Relaxed structures from a DFT study of these cases:
- N on O's site with added H near the interface of amorphous Al2O3 on amorphous InGaZnO4
- N on O's site near the interface of amorphous Al2O3 on amorphous InGaZnO4

They can include metastable forms and reference structures, such as a clean host or a free molecule. Learned potentials proposed many of the starting structures, and made any amorphous part.

A periodic cell (Al52Ga20HIn20NO157Zn20, charge +6), relaxed in r2SCAN:
271
Lattice="11 0 0 0 11 0 0 0 25.6374" pbc="T T T"
Ga 8.305 3.663 0.196
O 7.526 9.436 0.307
O 0.283 9.861 0.252
In 2.55 3.842 0.446
Zn 3.538 0.478 0.64
Zn 6.883 0.224 0.672
O 5.702 7.137 0.744
Ga 5.761 5.223 0.99
O 8.95 5.266 0.952
In 10.927 6.092 0.983
In 9.405 9.058 1.016
In 3.559 7.459 1.105
O 5.85 3.174 1.164
O 1.401 7.643 1.169
O 9.032 2.571 1.524
Zn 10.933 2.81 1.535
O 3.87 5.229 1.481
O 0.419 0.908 1.723
O 3.154 2.156 1.672
O 3.371 9.805 1.663
Zn 1.482 9.574 1.813
O 0.756 4.441 2.138
O 9.74 7.47 2.438
O 5.906 0.298 2.501
Ga 5.783 2.144 2.613
Zn 8.459 5.834 2.723
O 8.827 10.417 2.653
O 6.401 5.409 2.845
Ga 10.412 0.219 3.084
O 4.194 7.592 3.142
Zn 4.358 4.772 3.322
Ga 2.827 1.969 3.43
Zn 8.889 2.802 3.388
O 0.476 9.644 3.529
In 4.318 9.864 3.514
O 7.142 2.257 3.908
Ga 0.492 4.746 3.948
Ga 10.733 7.913 3.934
O 4.592 2.828 3.972
O 9.539 4.558 4.032
O 1.011 6.549 3.998
In 6.126 7.227 3.957
In 7.427 10.925 4.243
O 2.981 0.385 4.309
O 1.591 3.047 4.272
O 10.021 1.452 4.362
Zn 2.82 7.041 4.49
O 6.037 9.274 4.569
O 8.109 6.927 4.694
O 3.588 5.288 5.042
Zn 1.7 10.052 5.003
O 3.13 8.774 5.289
Ga 5.942 2.539 5.41
Zn 0.017 2.449 5.628
In 8.417 5.106 5.718
O 10.555 8.071 5.758
O 6.27 0.83 5.862
O 8.611 10.243 5.905
In 2.469 3.85 6.037
O 0.481 4.616 5.954
O 5.653 6.795 5.979
O 6.853 3.91 6.323
Zn 5.152 5.06 6.452
In 8.541 8.211 6.473
Zn 0.146 6.386 6.634
In 4.8 8.544 6.604
O 0.918 10.523 6.738
O 4.311 3.183 6.819
O 1.51 2.258 7.035
Zn 2.599 0.615 7.127
O 9.686 2.347 7.162
In 9.892 0.147 7.285
O 9.193 6.2 7.314
O 4.259 10.482 7.307
O 1.593 7.271 7.565
O 6.835 8.799 7.647
Ga 0.875 8.941 7.736
In 6.491 10.904 7.676
O 10.127 9.01 8.407
Ga 4.358 2.488 8.525
In 8.005 2.617 8.51
O 5.046 5.418 8.546
O 6.073 1.873 8.64
O 8.316 0.365 8.651
In 0.211 2.897 8.662
O 4.393 8.211 8.843
O 7.077 5.009 9.014
N 6.162 5.847 8.955
O 3.225 1.068 9.063
Zn 2.661 7.336 9.109
Ga 3.893 10.082 9.144
Zn 9.184 5.715 9.225
O 2.036 9.517 9.184
O 10.902 0.888 9.326
O 9.437 3.796 9.527
In 6.34 8.29 9.706
O 1.534 3.921 9.848
O 5.653 10.382 9.81
Zn 1.542 0.147 10.054
O 4.231 3.368 10.137
Ga 9.862 8.184 10.064
O 10.741 6.587 10.205
O 8.155 7.373 10.183
In 9.325 0.35 10.626
Zn 6.057 1.207 10.561
O 7.878 1.865 10.733
O 2.886 6.49 10.768
Ga 4.114 5.048 10.893
Ga 2.584 2.838 10.956
O 9.859 9.5 11.353
O 1.886 1.294 11.525
In 1.017 5.474 11.469
O 5.421 6.105 11.549
In 9.098 3.207 11.684
O 3.359 9.416 11.742
Zn 7.537 6.538 11.925
Ga 4.205 7.603 11.952
O 5.882 8.555 12.041
O 5.131 1.26 12.211
O 10.899 3.853 12.225
O 2.957 4.227 12.185
O 7.931 4.747 12.403
Zn 4.928 10.363 12.466
O 9.992 1.175 12.586
H 5.832 4.376 12.776
Ga 0.828 1.232 13.026
O 8.278 7.863 13.217
Ga 9.816 8.952 13.165
O 0.544 8.251 13.309
Ga 2.265 9.144 13.27
O 3.253 7.404 13.466
Ga 5.934 2.033 13.628
O 5.591 3.926 13.608
O 0.882 5.631 13.607
O 7.729 2.402 13.838
Ga 6.683 8.56 13.843
Zn 3.639 4.394 13.945
O 1.45 10.755 13.866
Al 0.141 4.096 14.048
Al 7.873 4.221 14.091
O 6.241 10.335 14.069
O 1.097 2.602 14.168
Al 0.661 7.028 14.612
O 9.505 10.005 14.615
In 9.188 1.085 14.78
O 9.502 4.024 14.762
O 7.376 5.652 14.995
O 3.15 9.328 15.002
O 5.696 7.693 15.221
O 5.297 1.583 15.317
O 4.063 5.775 15.344
Al 3.627 7.6 15.307
O 10.177 7.292 15.511
Al 1.975 10.489 15.631
Al 6.117 0.027 15.705
O 3.097 3.52 15.672
Al 5.766 5.837 15.838
O 1.944 6.899 15.761
Al 1.34 2.544 15.998
O 0.698 4.319 15.977
Al 8.617 6.557 16.007
Al 2.367 5.177 16.138
Al 9.84 9.03 16.146
O 7.77 0.38 16.21
O 2.273 1.087 16.221
O 10.498 1.969 16.218
O 8.158 8.303 16.299
O 0.508 9.696 16.315
Al 4.576 2.83 16.421
Al 9.785 3.63 16.63
O 5.752 4.16 16.622
O 5.499 9.813 16.792
Al 6.512 8.3 16.952
O 8.906 5.198 17.122
O 8.062 2.866 17.155
O 6.624 6.45 17.349
O 3.937 7.717 17.276
Al 7.26 4.388 17.566
O 2.726 10.228 17.608
Al 7.877 1.226 17.772
O 4.259 2.027 17.91
O 2.512 5.248 17.869
Al 4.17 9.357 17.858
O 1.495 2.621 17.98
Al 0.992 9.623 18.034
Al 2.611 1.102 18.11
O 10.293 3.529 18.438
Al 2.73 6.928 18.356
O 10.14 9.127 18.401
O 6.455 0.606 18.614
O 1.363 8.001 18.558
O 9.334 0.854 18.691
Al 10.883 1.836 18.726
Al 1.151 4.334 18.667
O 6.752 8.555 18.708
O 0.873 0.242 18.793
O 0.102 5.766 18.84
Al 7.197 6.831 19.148
Al 9.434 5.079 19.196
Al 10.688 7.46 19.245
O 7.452 4.777 19.279
O 8.938 6.871 19.294
Al 5.094 1.57 19.459
O 4.542 9.38 19.624
Al 9.466 10.317 19.588
O 3.331 0.922 19.843
Al 6.371 10.016 19.789
O 3.457 6.765 19.947
O 1.901 4.243 20.329
O 0.462 1.928 20.446
O 5.965 2.848 20.434
O 5.952 6.425 20.352
O 7.993 10.229 20.479
Al 0.985 0.191 20.699
Al 4.839 7.794 20.746
Al 6.145 4.656 20.776
O 2.095 9.769 20.832
O 5.561 0.395 20.862
O 9.766 4.713 20.905
Al 3.765 10.52 20.927
O 0.105 7.487 20.971
O 10.458 10.34 21.01
Al 2.953 5.494 21.066
O 6.192 8.829 21.448
Al 1.329 3.003 21.473
O 4.382 4.609 21.664
Al 1.677 8.167 21.748
Al 6.582 1.692 21.782
Al 0.045 5.789 21.793
O 3.614 8.205 22.028
O 1.806 6.28 22.148
Al 7.611 9.631 22.104
O 8.255 2.325 22.199
O 7.196 4.851 22.277
Al 8.88 4.162 22.354
O 0.989 0.462 22.511
O 2.698 2.446 22.509
O 0.426 3.967 22.594
O 3.882 10.922 22.746
Al 10.613 10.206 22.818
Al 4.142 3.376 22.915
O 7.027 0.112 23.017
O 9.066 9.054 22.951
O 5.594 2.379 23.121
O 9.779 5.91 23.078
Al 2.469 0.824 23.286
O 0.792 8.855 23.256
Al 6.595 5.744 23.683
O 5.041 6.436 23.73
Al 9.269 7.439 23.724
Al 4.143 7.896 23.653
Al 5.367 10.806 23.723
Al 8.646 1.605 23.796
O 9.991 0.469 24.169
O 9.328 3.47 24.163
O 7.588 7.141 24.225
Al 0.107 3.87 24.277
O 5.358 9.11 24.277
O 4.068 3.468 24.699
O 2.838 8.026 24.812
O 2.148 0.47 24.95
Al 5.711 2.6 24.995
Al 1.055 8.379 24.98
O 7.484 1.908 25.138
O 6.685 4.551 25.053
O 5.197 0.768 25.245
O 1.055 5.071 25.157
O 10.288 7.644 25.182
Al 6.532 8.173 25.218
O 0.625 2.522 25.312
Al 0.434 0.68 25.455

A periodic cell (Al52Ga20HIn20NO157Zn20, charge +4, net moment 2 μB), relaxed in r2SCAN:
271
Lattice="11 0 0 0 11 0 0 0 25.6374" pbc="T T T"
Ga 8.292 3.658 0.248
O 0.281 9.866 0.22
O 7.516 9.457 0.304
In 2.518 3.853 0.507
Zn 6.87 0.244 0.716
Zn 3.514 0.57 0.696
O 5.689 7.127 0.727
Ga 5.734 5.207 1.01
O 8.949 5.258 0.987
In 10.925 6.092 1.042
In 9.402 9.085 1.007
In 3.546 7.458 1.101
O 5.834 3.153 1.177
O 1.389 7.666 1.16
O 3.855 5.236 1.493
O 9.009 2.574 1.586
Zn 10.921 2.812 1.579
O 3.377 9.852 1.645
O 0.368 0.898 1.691
O 3.078 2.192 1.754
Zn 1.493 9.618 1.789
O 0.79 4.424 2.169
O 9.708 7.489 2.395
O 5.93 0.348 2.529
Ga 5.852 2.205 2.688
O 8.822 10.426 2.665
O 6.378 5.365 2.818
Zn 8.464 5.797 2.78
Ga 10.415 0.218 3.095
O 4.18 7.623 3.099
Zn 4.302 4.77 3.374
Zn 8.955 2.782 3.482
O 0.499 9.662 3.5
In 4.294 9.895 3.512
Ga 2.876 2.072 3.561
O 0.994 6.584 3.918
In 6.073 7.165 3.924
Ga 10.726 7.936 3.861
O 7.178 2.313 3.99
O 4.639 2.856 4
Ga 0.6 4.75 4.029
O 9.624 4.548 4.053
O 2.97 0.428 4.342
In 7.396 10.938 4.255
O 10.141 1.45 4.391
O 1.665 3.147 4.426
Zn 2.791 7.078 4.463
O 6.039 9.239 4.521
O 8.046 6.792 4.647
O 3.464 5.341 4.981
Zn 1.664 10.088 5.034
O 3.126 8.838 5.18
Ga 5.947 2.566 5.548
O 10.41 8.114 5.629
Zn 0.222 2.435 5.662
In 8.509 5.035 5.762
O 6.244 0.802 5.861
O 5.574 6.763 5.913
O 8.555 10.256 5.915
O 0.505 4.741 6.042
In 8.446 8.179 6.346
In 2.542 4.168 6.415
O 7.186 3.662 6.512
In 4.777 8.572 6.49
Zn 0.085 6.534 6.593
O 4.52 3.185 6.802
O 0.948 10.601 6.77
Zn 5.101 5.26 6.921
Zn 2.697 0.68 7.098
O 9.861 2.298 7.134
O 1.687 2.364 7.116
In 9.898 0.135 7.255
O 9.164 6.264 7.31
O 4.29 10.487 7.278
O 1.508 7.509 7.383
O 6.812 8.74 7.556
In 6.543 10.847 7.677
Ga 0.925 9.117 7.935
O 3.502 5.322 8.126
In 8.022 2.646 8.325
Ga 4.428 2.454 8.531
N 6.394 5.574 8.498
O 10.148 9.096 8.468
O 8.358 0.422 8.628
O 4.307 8.149 8.599
O 6.115 1.774 8.677
In 0.276 2.874 8.695
Zn 2.655 7.082 8.775
O 3.323 1.039 9.061
Ga 3.932 10.009 9.108
O 7.048 4.746 9.156
Zn 9.225 5.715 9.194
O 2.085 9.622 9.297
O 10.974 0.899 9.396
O 9.457 3.788 9.438
In 6.222 7.939 9.478
O 5.688 10.16 9.825
O 1.535 3.921 9.91
Ga 4.007 5.249 9.988
Zn 1.684 0.307 10.089
O 4.3 3.421 10.108
O 8.12 7.325 10.115
Ga 9.811 8.189 10.064
O 10.696 6.594 10.229
Zn 6.145 1.059 10.527
O 2.731 6.554 10.638
In 9.394 0.387 10.66
O 7.914 1.838 10.79
O 5.281 6.368 10.772
Ga 2.697 2.978 11.047
O 9.769 9.482 11.378
In 8.997 3.376 11.536
In 1.047 5.484 11.482
O 2.025 1.398 11.59
Ga 4.146 7.489 11.848
O 3.486 9.345 11.753
Zn 7.518 6.706 11.929
O 5.25 1.1 12.196
O 10.787 3.887 12.219
O 2.884 4.365 12.203
O 5.94 8.22 12.31
O 7.832 4.858 12.395
Zn 5.115 10.18 12.45
H 5.742 4.194 12.627
O 10.062 1.087 12.651
Ga 0.887 1.241 13.019
Ga 9.856 8.988 13.19
Ga 2.345 9.124 13.248
O 8.393 7.819 13.348
O 0.59 8.294 13.346
O 3.272 7.335 13.443
O 5.552 3.865 13.522
Ga 5.95 1.981 13.597
O 0.795 5.649 13.625
O 1.555 10.761 13.84
O 7.727 2.428 13.851
Zn 3.635 4.463 13.886
Al 0.077 4.103 14.013
Ga 6.764 8.47 13.986
Al 7.842 4.243 14.061
O 6.328 10.264 14.115
O 1.036 2.618 14.18
Al 0.677 7.048 14.623
In 9.213 1.088 14.745
O 9.53 10.003 14.672
O 9.467 4.085 14.789
O 7.349 5.638 15.034
O 3.175 9.287 15.012
O 5.304 1.548 15.301
Al 3.646 7.563 15.292
O 5.691 7.657 15.33
O 4.073 5.744 15.359
O 10.225 7.297 15.581
Al 1.997 10.476 15.601
Al 6.15 0.006 15.712
O 3.086 3.503 15.661
O 1.967 6.876 15.764
Al 5.754 5.817 15.897
Al 1.325 2.545 15.991
O 0.682 4.313 16.029
Al 8.664 6.529 15.965
Al 2.364 5.148 16.138
O 7.791 0.401 16.218
O 2.25 1.075 16.222
O 10.482 1.977 16.24
Al 9.852 9.022 16.189
O 8.148 8.258 16.303
O 0.541 9.686 16.315
Al 4.57 2.803 16.39
Al 9.786 3.645 16.637
O 5.746 4.129 16.639
O 5.528 9.808 16.825
Al 6.507 8.26 16.988
O 8.066 2.888 17.196
O 8.906 5.217 17.153
O 3.935 7.71 17.302
O 6.588 6.402 17.427
Al 7.252 4.406 17.588
O 2.745 10.235 17.623
Al 7.889 1.24 17.774
O 4.266 2.005 17.894
O 2.514 5.24 17.875
Al 4.18 9.351 17.861
O 1.499 2.609 17.997
Al 1.014 9.627 18.026
Al 2.617 1.1 18.103
Al 2.723 6.922 18.357
O 10.129 9.128 18.378
O 10.302 3.533 18.456
O 6.473 0.61 18.63
O 1.359 8.005 18.567
O 9.338 0.857 18.707
Al 10.888 1.834 18.723
Al 1.143 4.33 18.656
O 6.763 8.539 18.736
O 0.87 0.232 18.802
O 0.103 5.771 18.849
Al 9.436 5.078 19.205
Al 7.199 6.813 19.182
Al 10.687 7.461 19.247
O 7.458 4.77 19.314
O 8.94 6.871 19.334
Al 5.099 1.568 19.454
O 4.547 9.378 19.632
Al 9.465 10.316 19.589
O 3.333 0.928 19.846
Al 6.375 10.014 19.794
O 3.447 6.762 19.955
O 1.883 4.245 20.335
O 5.956 2.843 20.449
O 5.944 6.417 20.381
O 0.458 1.92 20.456
O 7.996 10.227 20.492
Al 0.986 0.186 20.703
Al 6.139 4.648 20.797
Al 4.835 7.793 20.753
O 2.102 9.771 20.839
O 5.555 0.392 20.865
O 9.769 4.707 20.916
Al 3.77 10.529 20.931
O 0.11 7.489 20.973
O 10.462 10.327 21.011
Al 2.945 5.489 21.069
Al 1.315 3.006 21.482
O 6.19 8.825 21.456
O 4.366 4.598 21.673
Al 6.565 1.688 21.807
Al 0.041 5.791 21.797
Al 1.678 8.168 21.754
O 3.611 8.202 22.035
Al 7.598 9.636 22.118
O 8.243 2.328 22.216
O 1.802 6.277 22.155
O 7.191 4.851 22.296
Al 8.875 4.171 22.368
O 0.989 0.452 22.518
O 2.686 2.449 22.515
O 0.418 3.969 22.614
Al 10.609 10.205 22.824
O 3.877 10.927 22.756
Al 4.122 3.384 22.945
O 6.993 0.109 23.022
O 9.057 9.058 22.962
O 5.581 2.393 23.14
O 9.767 5.917 23.074
Al 2.463 0.831 23.299
O 0.785 8.849 23.255
Al 6.587 5.738 23.707
O 5.027 6.415 23.709
Al 9.26 7.441 23.738
Al 4.139 7.881 23.658
Al 8.656 1.642 23.82
Al 5.348 10.8 23.754
O 9.984 0.483 24.162
O 9.313 3.485 24.18
O 7.577 7.144 24.234
Al 0.095 3.891 24.301
O 5.349 9.098 24.282
O 4.038 3.46 24.729
O 2.828 8.011 24.804
O 2.147 0.509 24.966
Al 5.697 2.599 25.02
Al 1.041 8.364 24.985
O 6.673 4.546 25.072
O 7.482 1.911 25.155
O 1.035 5.094 25.18
O 10.279 7.638 25.185
Al 6.529 8.18 25.236
O 5.182 0.772 25.264
O 0.595 2.54 25.328
Al 0.422 0.696 25.459

A periodic cell (Al52Ga20HIn20NO157Zn20, charge +6), relaxed in r2SCAN:
271
Lattice="11 0 0 0 11 0 0 0 25.6374" pbc="T T T"
Ga 8.278 3.654 0.231
O 0.264 9.845 0.243
O 7.504 9.429 0.33
In 2.523 3.84 0.472
Zn 6.841 0.221 0.648
Zn 3.491 0.541 0.671
O 5.661 7.129 0.729
Ga 5.731 5.215 0.989
O 8.919 5.257 0.988
In 10.905 6.074 1.027
In 9.393 9.056 1.015
O 5.802 3.168 1.146
In 3.531 7.435 1.118
O 1.385 7.639 1.182
O 3.841 5.229 1.492
O 9.011 2.566 1.56
Zn 10.926 2.809 1.564
O 0.376 0.892 1.709
O 3.023 2.164 1.729
O 3.342 9.886 1.724
Zn 1.469 9.577 1.801
O 0.727 4.439 2.213
O 9.74 7.467 2.421
O 5.921 0.334 2.488
Ga 5.864 2.188 2.623
O 8.864 10.389 2.702
O 6.363 5.402 2.823
Zn 8.447 5.814 2.768
Ga 10.443 0.217 3.118
O 4.172 7.624 3.141
Zn 8.958 2.804 3.444
Zn 4.348 4.794 3.354
Ga 2.841 2.084 3.523
O 0.507 9.641 3.541
In 4.304 9.902 3.543
O 7.183 2.315 3.929
O 4.604 2.85 3.908
Ga 10.721 7.912 3.91
In 6.081 7.207 3.952
O 9.569 4.555 4.109
Ga 0.54 4.759 4.056
O 1.027 6.582 4.053
In 7.418 10.966 4.164
O 10.133 1.463 4.405
O 1.683 3.182 4.441
O 2.966 0.498 4.5
Zn 2.842 7.063 4.54
O 6.059 9.285 4.541
O 8.067 6.868 4.626
O 3.662 5.336 5.076
Zn 1.639 9.997 5.076
O 3.184 8.852 5.268
Ga 5.827 2.576 5.416
O 6.159 0.811 5.683
Zn 0.165 2.452 5.689
In 8.353 5.07 5.734
O 10.396 8.111 5.691
O 5.76 6.946 6.039
O 8.489 10.325 6.004
O 0.493 4.708 6.083
O 6.601 4.08 6.169
In 2.529 4.086 6.363
In 8.423 8.177 6.385
Zn 3.036 0.882 6.524
Zn 0.089 6.514 6.639
In 4.861 8.685 6.579
O 4.238 2.645 6.707
Zn 5.102 5.304 6.661
O 0.967 10.566 6.777
O 1.605 2.294 7.123
O 9.721 2.333 7.178
In 9.999 0.13 7.296
O 9.1 6.215 7.328
O 4.386 10.595 7.357
In 6.771 10.909 7.404
O 1.559 7.442 7.47
O 6.89 8.847 7.72
O 3.587 5.225 7.932
Ga 1.043 9.107 7.951
Ga 4.492 2.257 8.493
O 10.28 9.101 8.535
O 6.203 1.608 8.597
In 8.137 2.49 8.63
Zn 2.968 7.092 8.64
O 8.447 0.283 8.709
In 0.277 2.989 8.662
O 6.654 4.176 8.789
O 4.469 8.285 8.761
Zn 9.206 5.735 9.242
Ga 3.952 10.122 9.157
N 6.953 5.262 9.315
O 2.13 9.647 9.34
O 3.532 0.982 9.444
O 10.96 1.031 9.414
O 5.974 6.024 9.485
O 9.488 3.806 9.597
O 1.538 4.265 9.663
In 6.38 8.286 9.739
Ga 3.324 4.771 9.758
Zn 1.677 0.411 9.974
O 4.386 3.321 10.024
Ga 10 8.208 10.119
O 8.252 7.5 10.184
O 10.697 6.54 10.363
O 5.544 10.197 10.356
Zn 6.149 1.046 10.527
O 3.059 6.466 10.557
In 9.446 0.31 10.662
O 7.9 1.777 10.791
O 9.98 9.498 11.449
Ga 3.426 2.477 11.462
In 1.024 5.313 11.482
O 1.999 1.362 11.607
In 9.067 3.181 11.711
Ga 3.972 7.51 11.822
Zn 7.92 6.618 11.905
O 3.327 9.291 11.904
O 5.844 7.698 11.957
O 2.942 4.163 12.063
O 4.955 1.478 12.153
O 10.859 3.78 12.278
Zn 4.821 10.429 12.334
O 7.908 4.8 12.368
O 9.994 1.15 12.644
H 5.884 4.392 12.654
Ga 0.85 1.262 13.017
O 8.257 7.975 13.231
Ga 9.824 9.008 13.252
Ga 2.133 9.165 13.305
O 3.354 7.036 13.448
O 0.526 8.199 13.395
O 5.504 4.093 13.5
Ga 5.822 2.229 13.625
Zn 3.592 5.03 13.622
O 0.88 5.578 13.623
Ga 6.507 8.363 13.704
O 7.639 2.458 13.767
O 6.055 10.18 13.856
O 1.424 10.766 13.904
Al 0.142 4.042 14.086
Al 7.894 4.258 14.069
O 1.075 2.56 14.223
Al 0.62 6.947 14.677
O 9.536 10.021 14.716
In 9.185 1.108 14.786
O 9.483 3.931 14.756
O 3.074 9.183 14.945
O 7.39 5.661 14.981
O 5.2 1.535 15.207
O 5.654 7.624 15.205
Al 3.617 7.502 15.346
O 4.064 5.694 15.453
Al 6.025 10.95 15.516
O 10.142 7.231 15.572
O 3.032 3.454 15.746
Al 1.974 10.421 15.663
Al 5.778 5.758 15.843
O 1.944 6.803 15.77
Al 1.374 2.507 16.023
O 0.643 4.28 16.014
O 7.642 0.375 16.074
Al 8.565 6.537 16.099
O 2.271 1.02 16.24
Al 2.378 5.074 16.169
Al 9.841 8.986 16.224
O 10.499 1.91 16.266
O 8.147 8.296 16.336
O 0.535 9.599 16.332
Al 4.522 2.783 16.39
Al 9.804 3.581 16.643
O 5.784 4.067 16.578
O 5.456 9.781 16.693
Al 6.487 8.282 16.913
O 8.869 5.113 17.125
O 8.069 2.763 17.152
O 6.635 6.425 17.314
O 3.925 7.681 17.286
Al 7.26 4.255 17.576
O 2.731 10.163 17.597
Al 7.824 1.112 17.706
O 4.274 1.96 17.889
O 2.484 5.202 17.904
Al 4.191 9.321 17.861
O 1.48 2.568 17.997
Al 2.608 1.06 18.113
Al 1.004 9.564 18.05
Al 2.719 6.881 18.366
O 10.12 9.069 18.374
O 10.268 3.472 18.458
O 6.434 0.514 18.609
O 9.299 0.751 18.623
O 1.344 7.941 18.575
Al 10.85 1.767 18.686
Al 1.116 4.282 18.68
O 6.68 8.521 18.678
O 0.861 0.185 18.786
O 0.059 5.715 18.832
Al 7.154 6.792 19.12
Al 9.397 5.028 19.197
Al 10.662 7.404 19.238
O 7.417 4.721 19.268
O 8.897 6.83 19.26
Al 5.089 1.515 19.451
O 4.514 9.341 19.632
Al 9.437 10.254 19.577
O 3.321 0.88 19.834
Al 6.344 9.967 19.8
O 3.428 6.727 19.965
O 1.846 4.207 20.349
O 5.921 6.382 20.33
O 0.418 1.878 20.429
O 5.947 2.801 20.431
O 7.972 10.161 20.478
Al 0.951 0.151 20.692
Al 6.113 4.614 20.775
Al 4.81 7.749 20.757
O 2.064 9.734 20.825
O 5.542 0.353 20.864
O 9.726 4.691 20.91
Al 3.737 10.481 20.929
O 0.07 7.447 20.966
O 10.43 10.293 21
Al 2.914 5.451 21.073
O 6.17 8.777 21.447
Al 1.268 2.955 21.477
O 4.348 4.567 21.656
Al 1.646 8.134 21.748
Al 6.556 1.655 21.795
Al 0.011 5.756 21.797
O 3.583 8.186 22.033
Al 7.576 9.596 22.115
O 8.227 2.304 22.217
O 1.772 6.248 22.155
O 7.163 4.83 22.276
Al 8.847 4.144 22.365
O 0.955 0.431 22.504
O 2.654 2.417 22.507
O 0.376 3.93 22.605
O 3.845 10.898 22.744
Al 10.581 10.179 22.818
Al 4.1 3.345 22.916
O 6.98 0.079 23.013
O 9.039 9.032 22.963
O 5.559 2.356 23.122
O 9.748 5.885 23.085
Al 2.431 0.799 23.287
O 0.763 8.825 23.254
Al 6.567 5.73 23.682
O 5.009 6.414 23.703
Al 9.246 7.416 23.738
Al 4.118 7.88 23.659
Al 5.325 10.791 23.729
Al 8.64 1.616 23.82
O 9.967 0.457 24.172
O 9.293 3.459 24.185
O 7.559 7.129 24.23
Al 0.074 3.862 24.295
O 5.337 9.095 24.278
O 4.026 3.448 24.701
O 2.819 8.018 24.825
O 2.119 0.468 24.956
Al 5.68 2.591 24.992
Al 1.03 8.355 24.983
O 7.456 1.893 25.149
O 6.663 4.542 25.052
O 5.152 0.762 25.246
O 1.02 5.061 25.185
O 10.269 7.619 25.191
Al 6.513 8.168 25.228
O 0.587 2.516 25.326
Al 0.403 0.673 25.462
